DFT results

Crystal & Space group & System & Method & Remark & Result \\
\hline
SrNbF7 & P21/m & - & r²SCAN & - & average high-frequency dielectric constant 2.478; orientationally averaged refractive index in the long-wavelength limit 1.574 \\
Al2AsPSe6Te2 & P1 & on the lattice of Ga2AsPSe6Te2 & GGA-PBEsol & doubtful & average high-frequency dielectric constant 12.39; orientationally averaged refractive index in the long-wavelength limit 3.520 \\
SrAl2Te4 & I422 & - & r²SCAN+D3(BJ) & - & average high-frequency dielectric constant 6.602; orientationally averaged refractive index in the long-wavelength limit 2.569 \\
MgTlF3 & Pm-3m & - & GGA-PBEsol & - & average high-frequency dielectric constant 3.271; orientationally averaged refractive index in the long-wavelength limit 1.809; signed birefringence (nε − nω) 0.000 \\
NaIn2I3 & Immm & - & BLYP & - & average high-frequency dielectric constant 4.828; orientationally averaged refractive index in the long-wavelength limit 2.197 \\
Sr2Al4Te5Se3 & P1 & - & GGA-PBEsol & - & average high-frequency dielectric constant 7.050; orientationally averaged refractive index in the long-wavelength limit 2.655 \\
Ag2AsOF5 & Imm2 & - & r²SCAN+D3(BJ) & - & average high-frequency dielectric constant 2.374; orientationally averaged refractive index in the long-wavelength limit 1.541 \\
Mg4SO3 & Amm2 & - & GGA-PBEsol & - & average high-frequency dielectric constant 3.496; orientationally averaged refractive index in the long-wavelength limit 1.870 \\